chalcopyrite CuBS2
functional: AFQMC
cohesion energy: 4.421 eV/atom

MgBaO2 in P4/nmm
functional: AFQMC
cohesion energy: 5.085 eV/atom

MgB2S4 in I4/m
functional: AFQMC
cohesion energy: 4.443 eV/atom

Ag2SrSe2 in P-3m1
functional: AFQMC
cohesion energy: 3.490 eV/atom

Ca2SrP2 in P-3m1
functional: AFQMC
cohesion energy: 3.729 eV/atom

GaRbH4 in F-43m
functional: AFQMC
cohesion energy: 2.429 eV/atom

KBiSTe in R3m
functional: AFQMC
cohesion energy: 3.021 eV/atom

Na2K2SSe in P4mm
functional: AFQMC
cohesion energy: 2.881 eV/atom